Computed values

At the HSE level, calcium metagermanate (No. 15) shows a calculated band gap of 4.95 eV. According to GGA-PBEsol, KBa₄O₅ (No. 71) (wavelength: 633, thickness: 10) has a least plasma energy over polarisations of 0.92 eV, a ratio of the second-greatest to the greatest of the three principal plasma energies of 0.95, a width of the clear window above the lowest plasmon of 2.78 eV, a reflectance at 633 nm of 6 %, a plasmonic quality −ε1/ε2 at 633 nm of 0.00 and a lightness L* of 33. According to r2SCAN+U, Mn2V3O8 (P4332) has a density of 4.28 g/cm³ and an energy above competing phases of 38 meV/atom. At the r²SCAN level, KCuZrTe₃ (No. 62) shows a shear modulus of 16 GPa and a Young's modulus of 39 GPa. According to r2SCAN+rVV10, Ba₅In₄Bi₅ (No. 104) has a formation energy of -0.85 eV per atom. According to r²SCAN, ZnIn2SnAs4 (I-42m) has a density of 5.51 g/cm³, an energy above competing phases of 7 meV/atom and a cohesive energy of 2.95 eV/atom. According to r²SCAN, BGGSe (010) (No. 1) has a surface energy of 0.35 J/m². According to r2SCANh, Cu2CdSiSeS3 (Cm) has a calculated band gap of 1.97 eV. At the r2SCAN, from the optical spectrum level, Er₅Ni₃Al₃Ge₄ (No. 59) shows a plasma energy of the free electrons of 1.48 eV. At the r²SCAN level, In₂AlN₃ (No. 36) shows an electronic permittivity by r2SCAN of 6.09. According to r2SCAN+rVV10, the (01-12) surface of Na7Cd2 (P-3m1) (remark: perhaps lowered by a distortion) has a surface energy of 0.32 J/m². According to Boltzmann equation in r2SCAN+rVV10, CsCd4P3 (P4/mmm) has a share of the lattice thermal conductivity that is tunnelling between modes at 300 K by the Boltzmann equation in r2SCAN of 8.50 %, a ratio of the best direction's lattice thermal conductivity to the worst's at 300 K by the Boltzmann equation in r2SCAN of 2.80, a lattice thermal conductivity in its worst direction at 300 K by the Boltzmann equation in r2SCAN of 0.64 W/(m K), a mean width of the phonons, as a share of their frequency, at 300 K by the Boltzmann equation in r2SCAN of 4.38 % and a mean lattice thermal conductivity at 300 K by the Boltzmann equation in r2SCAN of 1.40 W/(m K).